Computed values

| compound | case | method | remark | activation energy of the reaction from the adsorbed state, from the local Arrhenius slope at 250 °C [eV] | log₁₀ of the Arrhenius prefactor for the surface reaction starting from the adsorbed state, in s⁻¹, at 250 °C | log10 of the forward rate constant from the adsorbed state (s⁻¹) at 250 °C | log10 of the reverse rate constant in s⁻¹ at 250 °C | log10 of the reaction probability per surface collision at 250 °C |
|---|---|---|---|---|---|---|---|---|
| clean (100) surface of TiN | reaction Ru(EtCp)(dmpd) → C14H19Ru* + H* (by C-H scission, on the surface's metal atoms; Ru(EtCp)(dmpd) = (2,4-dimethylpentadienyl)(ethylcyclopentadienyl)ruthenium), supercell area 1.16 nm², p_gas = 10 Pa | transition-state theory on r2SCAN+rVV10 | this method missed its lab check on sticking probabilities; its electronic state is in doubt | 1.50 | 12.7 | -1.8 | 2.1 | -9.1 |